Calculated properties

Crystal  Space group  Method  Se p character of the valence band edge [%]
Bi2Mn2Se5 (bismuth manganese selenide)  P-3m1  r2SCAN+rVV10  76
Cs2Mn3Se4  Ibam  r2SCAN+rVV10  61